DFT results

We ran r²SCAN on tetragonal Hf1 In5 Pt1 (P4/mmm) and found that its volume is 22.1 Å³/atom.